Simulation summary

Calculations on an O(i)-S(O) pair in quartz (SiO2) (P3221, trigonal) (charge +1, C1 symmetry, atom: the defect's O, with 1 S and 1 Si as neighbours) with DFT-r2SCAN yield a largest eigenvalue of the on-site force-constant matrix (all other atoms held fixed) of 46.3 eV/Å², a second-largest eigenvalue of the single-atom Hessian (all other atoms frozen) of 16.5 eV/Å² and an on-site IFC (softest axis, other atoms fixed) of 3.21 eV/Å². Calculations on the etch step (*Si)GeCl3 → *SiCl + GeCl2(g) (GeCl2 leaving; once the site has reacted with 2 HCl) on Si0.5Ge0.5(100)-(2×1), with one Cl on each dimer atom (at the Ge that starts bonded to Cl at 2.15, Cl at 2.16, Cl at 2.16 and Si at 2.45 Å, whose 2.16 Å bond breaks, whose 2.45 Å bond breaks, 1.22 nm² cell) with rev-vdW-DF2//r2SCAN+rVV10 (remark: r2SCAN+rVV10 missed its lab check on barriers; includes the strain of a crowded layer; one random arrangement of the alloy) yield a reaction barrier height of 0.63 eV.